Calculated properties

At the GGA-PBEsol level, AlIn2Cu3O6 (C2/m) (biaxially strained by +1.5% in the (010) plane) shows a volume of 12.6 Å³ per atom.